Calculated properties

When Sc3Ru4Al (space group Pmmm, orthorhombic) is calculated with r²SCAN, the states at the Fermi level per eV per atom of its element (Sc 3d) is 0.31, the states at the Fermi level per eV per atom of its element (Ru 4d) is 1.06 and the states at the Fermi level per eV per atom of its element (Al 3p) is 0.25. When Cs2PtHgH6 (space group P-3m1, trigonal) is calculated with r²SCAN, the quadrupole coupling size (H) is 0.089 MHz and the highest NQR line (H) is 0.068 MHz.